DFT results

La2MgCrO6 (lanthanum magnesium chromium oxide) in C2/m was studied in r²SCAN+U and HSE06, where its ε(0) equals 28.3. TmSeO3F in P2_1/c was studied in r2SCAN meta-GGA, where its ε(0) equals 10.5. Within r²SCAN+U+rVV10 and HSE06, FeCl2 (iron chloride) in C2/m is found to have an ε(0) of 6.1. Within r²SCAN and HSE06, α-Cu2P2O7 is found to have an ε(0) of 7.0. CsTmSiS4 in P212121 was studied in r²SCAN and r²SCAN+rVV10, where its ε(0) equals 9.0. Within r2SCAN meta-GGA, Ti4Pb2O9F2 in C2/m is found to have an ε(0) of 63.8. Zn2WMoN4 in P-6m2 was studied in r2SCAN meta-GGA, where its ε(0) equals 30.1. Within r²SCAN+U and HSE06, FeSc2TiO6 (iron scandium titanium oxide) in P1 is found to have an ε(0) of 21.0. antifluorite Na2Te was studied in r²SCAN and r²SCAN+rVV10, where its ε(0) equals 6.7. MnFe2F8 (manganese iron fluoride) in I-42m was studied in r²SCAN+U and HSE06, where its ε(0) equals 17.4. alpha-FeSO4 in Cmcm was studied in r²SCAN+U and HSE06, where its ε(0) equals 7.2. In the lab, FeSO4 (phase not stated) shows a static permittivity of 14.2 (288 K). CaTa2O6 in Pnma was studied in r2SCAN meta-GGA, where its ε(0) equals 40.1. Experimentally, CaTa2O6 (phase not stated) has a static permittivity of 21.2 (ceramic, sintered at 1600 C). Within r2SCAN meta-GGA, K4P2S6·4H2O in P2_1/c is found to have an ε(0) of 6.7. Within r2SCAN meta-GGA, Rb2PaF7 (rubidium protactinium fluoride) in C2/c is found to have an ε(0) of 10.8. YCrIrO6 in P-31c was studied in r²SCAN+U and HSE06, where its ε(0) equals 20.8. Ba2MnNbO6 (barium manganese niobium oxide) in I4/mmm was studied in r²SCAN+U and HSE06, where its ε(0) equals 34.1. AgBiO2 (silver bismuth oxide) in P2_1/m was studied in r²SCAN and r²SCAN+rVV10, where its ε(0) equals 18.4. CoSrTeO5 in C2/c was studied in r²SCAN+U and HSE06, where its ε(0) equals 11.4. Within r²SCAN and r²SCAN+rVV10, LiI in P63mc is found to have an ε(0) of 4.8. Experimentally, LiI (Fm-3m) has a static permittivity of 16.85. Within r2SCAN meta-GGA, LuY3O6 in C2 is found to have an ε(0) of 12.8. the Ba-Mg-Bi compound Ba2MgBi2 in Cmc2_1 was studied in r²SCAN and r²SCAN+rVV10, where its ε(0) equals 16.2. Within r²SCAN and r²SCAN+rVV10, trigonal Se in P3_121 is found to have an ε(0) of 11.8. Measurements on Se (P3121) find a static permittivity of 8.5 (hexagonal (grey, metallic), at 3.3 cm wavelength). Within r²SCAN and r²SCAN+rVV10, Al3AsSe3 in Cm is found to have an ε(0) of 8.7. Within r²SCAN+U and HSE06, MgVO2 in Fd-3m is found to have an ε(0) of 9.2.